Calculated properties

Mo2VSe5Te (Cm, #8) was studied in r2SCAN+D3(BJ), where its average bond length from Mo to its 6 closest atoms equals 2.559 angstrom.

HfMoZr6O16 (I222, #23) was studied in DFT (r2SCAN), where its average bond length from Mo to its 6 closest atoms equals 2.046 angstrom.